When As1 P2 Pd3 Sr2 (No. 71) is calculated with DFT-r2SCAN, the lattice constant a is 4.238 Å, the lattice constant b is 4.289 Å and the lattice constant c is 34.80 Å.

We ran PET-OMAD-S (machine-learned potential) on La1 Lu3 S1 Se1 Te2 (No. 6) and found that its transverse speed of sound in a polycrystal is 1.815 km/s and its elastic Debye temperature is 206.8 K.

We ran DFT-HSE06 on a C_i⁰ center in As3 Bi4 (No. 166) (supercell of 28 atoms) and found that its density of states within about 0.4 eV of the Fermi level is 0.435 states/eV per atom.

We ran DFT-PBEsol on Co2 Fe11 Ni2 Pt1 (No. 123) (middle pair) and found that its shortest distance between the two Ni atoms is 4.013 Å.

When an In_Zn center in Hf1 Mg1 Zn2 (No. 225) (1/16 substitution) is calculated with DFT-r2SCAN, the substitution energy is 0.5 eV.

We ran DFT-HSE06 on Ge1 O8 Sr1 V2(100) (No. 12) (12.6 Å thick layer) and found that its computed smallest direct gap is 2.593 eV.

We ran optB88-vdW on O1 Se3 Si2 (No. 12) and found that its computed band gap is 2.1 eV.

We ran DFT-r2SCAN on a neutral Ni-on-Ga antisite in Fe3Ni4Ga (I4/mmm) (32-atom cell, from the pure elements) and found that its defect formation energy is 0.4 eV.